DFT results

Calculations on interstitial As in bixbyite In2O3 (Ia-3) (charge +3) with HSE06 hybrid DFT yield an As–O distance to the 3 nearest O neighbors of 1.80 Å and an arsenic–oxygen separation for the 4th to 6th closest neighbouring oxygen atoms of 2.69 Å. Calculations on As on Zr's site in monoclinic ZrO2 (P21/c) (charge -1) with DFT (PBEsol) yield a d(As–O) for the 7th nearest O atom of 2.65 Å and an As–O stretching force constant for the 7th nearest O atom of -1.0 eV/Å².